DFT results

compound & symmetry & system & method & remark & result \\
\hline
ZrO2 & P42/nmc & Ag on Zr's site & r2SCAN with HSE06 band edges & - & highest stable charge state 1 e; lowest stable defect charge state -3 e \\
gas-phase dissociative ionization e⁻ + Se(NEtMe)(OH) → Se(NEtMe)⁺ + OH + 2 e⁻ & - & - & CCSD(T)//ωB97X-D3(BJ) & not checked against measurements & 0 K thermochemical limit for the reaction 10.11 eV \\
*CHNH$_2$ → *NH$_2$ + *CH on the Si-terminated (111) facet of CoSi$_2$ & - & - & harmonic transition-state theory on rev-vdW-DF2 & this method missed its lab check on barriers & log₁₀ of the forward rate constant k$_f$ (s⁻¹) at 200 °C 4.9; log₁₀ of the forward rate constant k$_f$ (s⁻¹) at 300 °C 6.4; log₁₀ of the forward rate constant k$_f$ (s⁻¹) at 400 °C 7.5; base-10 logarithm of the per-site reverse rate constant in s⁻¹ at 300 °C and unit coverages 4.5 \\
gaseous Ga(NEt2) & - & name: (diethylamido)gallium & binary-encounter-Bethe (BEB) theory on Hartree-Fock orbitals with an ωB97M-V threshold & not checked against measurements & peak total electron-impact ionisation cross-section 16.4 Å²; electron energy at the ionization cross section maximum 73 eV \\